Computed values

When monoclinic InGa₄P₂N₂Sb (Cm) (at a pressure of 2.5 GPa) is calculated with PBEsol, the V/N is 18 Å³/atom.